CoBa3Sb2O9 (P6_3/mmc, no. 194), absolute temperature 300 K by r2SCAN+U -> lattice thermal conductivity along the a axis 2.0 W m-1 K-1, b-axis lattice thermal conductivity 2.0 W m-1 K-1, κ_lat (c axis) 2.0 W m-1 K-1
ordered Mg0.2Zn0.8Te (P3m1, no. 156), free holes by r2SCAN+SOC -> 300 K Seebeck coefficient when doped to 1e+18 carriers per cubic centimeter 357 μV K⁻¹, 300 K Seebeck coefficient when doped to 1e+19 carriers per cubic centimeter 177 μV K⁻¹, 300 K Seebeck coefficient when doped to 1e+20 carriers per cubic centimeter 106 μV K⁻¹, 300 K Seebeck coefficient when doped to 1e+21 carriers per cubic centimeter 28 μV K⁻¹
Sr4Ti5Si4O22 (C2/m), at 300 K by r²SCAN -> lattice thermal conductivity along the a axis 3.2 W m-1 K-1, b-axis lattice thermal conductivity 5.8 W m-1 K-1, κ_lat (c axis) 3.3 W m-1 K-1
SiSe2 (P21/c) by r2SCAN and r2SCAN+rVV10 -> ε_inf 5.28, ionic dielectric constant 1.28, index of refraction 2.30, birefringence δ 0.314, R (below E_g) 0.155, clamped-ion polarisability 11.2 Å³ per formula unit
Mn-cordierite (Al4Mn2Si5O18) by r2SCAN+U -> √⟨u_a²⟩ of Si at 298 K 0.066 Å, √⟨u_b²⟩ of Si at 298 K 0.066 Å, Si c-axis RMS displacement at 298 K 0.070 Å, √⟨u_a²⟩ of O at 298 K 0.093 Å, √⟨u_b²⟩ of O at 298 K 0.092 Å, O c-axis RMS displacement at 298 K 0.101 Å
ScAl3N4 (Cm) by r²SCAN -> maximum polar LO phonon wavenumber 869 cm^-1
PtS2 (R-3m, no. 166), free holes by r2SCAN+SOC (remark: The undoped crystal's own electrons and holes change the coefficient by 10 μV/K or more up to 10¹⁹ per cm³ at 900 K, and the second set's often at heavier doping and lower temperature too. Those values, of which some even have their sign reversed, hang on the gap, and on giving electrons and holes the same relaxation time. r2SCAN usually makes a gap too narrow. HSE06 gives these bands a gap of 1.55 eV) -> 900 K Seebeck coefficient when doped to 1e+18 carriers per cubic centimeter -104 μV K⁻¹, 900 K Seebeck coefficient when doped to 1e+19 carriers per cubic centimeter 512 μV K⁻¹, 900 K Seebeck coefficient when doped to 1e+20 carriers per cubic centimeter 370 μV K⁻¹, 900 K Seebeck coefficient when doped to 1e+21 carriers per cubic centimeter 173 μV K⁻¹
PdSrO3 (Cmcm, no. 63) by r²SCAN -> one-dimensional rms displacement of Sr atoms at 0 K 0.037 Å, one-dimensional rms displacement of Pd atoms at 0 K 0.029 Å, one-dimensional rms displacement of O atoms at 0 K 0.053 Å
In3AlO6 (R-3), electrons by HSE06+SOC -> 900 K Seebeck coefficient when doped to 1e+18 carriers per cubic centimeter -464 μV K⁻¹, 900 K Seebeck coefficient when doped to 1e+19 carriers per cubic centimeter -270 μV K⁻¹, 900 K Seebeck coefficient when doped to 1e+20 carriers per cubic centimeter -105 μV K⁻¹
NbFeNi2O6 (R3, no. 146), absolute temperature 600 K by r2SCAN+U -> intragrain lattice thermal conductivity along a for a grain size of 100 nm 3.3 W m-1 K-1, lattice thermal conductivity along the b axis within a single 100 nm grain 3.3 W m-1 K-1, lattice thermal conductivity κ_L of an individual 100 nm crystallite along the c axis 3.2 W m-1 K-1
UBa2Na2O2S4 (P-1, no. 2) by r²SCAN -> first moment of the normalized sodium partial phonon density of states 148 cm^-1, first moment of the normalized barium partial phonon density of states 90 cm^-1, first moment of the normalized uranium partial phonon density of states 140 cm^-1, first moment of the normalized oxygen partial phonon density of states 389 cm^-1, first moment of the normalized sulfur partial phonon density of states 194 cm^-1
PtFeTi2Sb2 (I-42d, no. 122), free holes by r2SCAN+SOC (remark: The undoped crystal's own electrons and holes change the coefficient by 10 μV/K or more up to 10¹⁹ per cm³ at 900 K, and the second set's often at heavier doping and lower temperature too. Those values hang on the gap, and on giving electrons and holes the same relaxation time. HSE06 gives these bands a gap of 1.55 eV) -> 600 K Seebeck coefficient when doped to 1e+18 carriers per cubic centimeter 788 μV K⁻¹, 600 K Seebeck coefficient when doped to 1e+19 carriers per cubic centimeter 591 μV K⁻¹, 600 K Seebeck coefficient when doped to 1e+20 carriers per cubic centimeter 395 μV K⁻¹, 600 K Seebeck coefficient when doped to 1e+21 carriers per cubic centimeter 209 μV K⁻¹
Gd2O3 (R-3c, no. 167) by HSE -> ε_inf 3.88, index of refraction 1.97, birefringence δ 0.053, R (below E_g) 0.107, clamped-ion polarisability 8.94 Å³ per formula unit; vs measured: Gd2O3 (Ia-3): electronic permittivity = 4.4 (square of refractive index), refractive index = 1.96
CoAgO2 (P6_3/mmc, no. 194), absolute temperature 300 K by r2SCAN+U -> intragrain lattice thermal conductivity along a for a grain size of 100 nm 53 W m-1 K-1, lattice thermal conductivity along the b axis within a single 100 nm grain 53 W m-1 K-1, lattice thermal conductivity κ_L of an individual 100 nm crystallite along the c axis 19 W m-1 K-1
UPbBa2O6 (Fm-3m, no. 225), free holes by r2SCAN+SOC (remark: The undoped crystal's own electrons and holes change the coefficient by 10 μV/K or more up to 10¹⁸ per cm³ at 900 K, and the second set's often at heavier doping and lower temperature too. Those values hang on the gap, and on giving electrons and holes the same relaxation time. r2SCAN usually makes a gap too narrow. HSE06 gives these bands a gap of 2.46 eV) -> 300 K Seebeck coefficient when doped to 1e+18 carriers per cubic centimeter 712 μV K⁻¹, 300 K Seebeck coefficient when doped to 1e+19 carriers per cubic centimeter 514 μV K⁻¹, 300 K Seebeck coefficient when doped to 1e+20 carriers per cubic centimeter 319 μV K⁻¹, 300 K Seebeck coefficient when doped to 1e+21 carriers per cubic centimeter 141 μV K⁻¹
Bi7O5F11 (C2), holes by HSE06+SOC (remark: The holes are so heavy that they may hop rather than move in bands, which the calculation assumes) -> 900 K Seebeck coefficient when doped to 1e+18 carriers per cubic centimeter 805 μV K⁻¹, 900 K Seebeck coefficient when doped to 1e+19 carriers per cubic centimeter 606 μV K⁻¹, 900 K Seebeck coefficient when doped to 1e+20 carriers per cubic centimeter 408 μV K⁻¹, 900 K Seebeck coefficient when doped to 1e+21 carriers per cubic centimeter 207 μV K⁻¹